DFT results

According to scalar-relativistic CCSD(T), a single gas-phase pair of neutral Sr and Bi atoms (collision treated classically, repulsive wall only, lowest state found, as a function of relative translational energy) (remark: not checked against measurements; less sure, as one determinant describes the pair poorly) has a momentum-transfer cross section at 100 eV of 6.00 Å², a momentum-transfer cross section at 300 eV of 3.72 Å², a momentum-transfer cross section at 1000 eV of 2.08 Å² and a momentum-transfer cross section at 3000 eV of 1.13 Å².
At the CCSD(T)//ωB97X-D3(BJ) level, gaseous VF4 (name: vanadium tetrafluoride) (remark: not checked against measurements; a large triples correction) shows an anion VDE of 4.02 eV.